DFT results

LDA run on Al3Ga3WO12 in R3, at 9 GPa finished: volume = 9.0 Å³ per atom
PBEsol run on Cd1 Cu1 O2 in P3m1, no. 156, +2.4% strain along [0001], no Poisson relaxation (remark: doubtful) finished: net moment = 0.17 μB per atom
PBEsol run on Al2 Co2 Cu1 Ni1 in P-4m2, no. 115 finished: volume = 13.9 Å³ per atom
MACE-MPA-0 (machine-learned potential) run on Ba2 Cu1 Hg1 O4 in P4/mmm, no. 123, biaxially strained by -3% in the (001) plane finished: lowest optical phonon at the zone centre (negative if imaginary) = 54.19 cm⁻¹
PET-OMat-S (machine-learned potential) run on Al1 Li2 P1 Te1 in P4/mmm, no. 123 finished: bulk modulus = 42 GPa
PBE run on Co2 In1 Sb1 in P2_1, no. 4 finished: mean distance from the Co site to its 7 nearest neighbours = 2.649 Å
PW91 run on Al4 Cu2 Ni3 Pt1 in P3m1, no. 156 finished: volume = 14.2 Å³ per atom
GW (G0W0 from PBE) run on Al2 In1 O6 Sc1 in R3, no. 146 finished: computed band gap = 5.28 eV
HSEsol run on CuAlO2 in P3m1 finished: computed band gap = 0.00 eV
PET-OMat-S (machine-learned potential) run on Ag1 Co1 Sn2 in Pmn2_1, no. 31 finished: energy of formation = 0.09 eV per atom
HSE06 run on Ge1 O6 Si2 in C2, no. 5, +2.4% strain along [100], no Poisson relaxation finished: computed band gap = 6.42 eV
PBE run on potassium hexabromoselenate(IV) in Fm-3m, no. 225, +1% strain along [110], no Poisson relaxation finished: energy relative to the unstrained cell = 0.132 meV/atom, uniaxial stress, positive in tension = 0.175 GPa
PBEsol run on In2Al2P3As in Pm finished: mean electron mass = 0.32 electron masses
PBEsol run on GeHfO3 in Amm2 finished: volume = 13.8 Å³ per atom
PBEsol run on Sc2GeSiO7 in Cm, -0.8% biaxial strain in the (001) plane finished: lattice constant a = 6.411 Å, lattice constant b = 8.536 Å, lattice constant c = 4.853 Å, density = 3.868 g/cm³, mean distance to the nearest neighbour = 1.750 Å, shortest distance from Si to its first shell of neighbours = 1.605 Å
GFN1-xTB (tight binding) run on willemite-II trisilicon tetranitride, biaxially strained by +1.5% in the (111) plane finished: energy relative to the unstrained cell = 6.227 meV/atom, mean in-plane stress, positive in tension = 6.306 GPa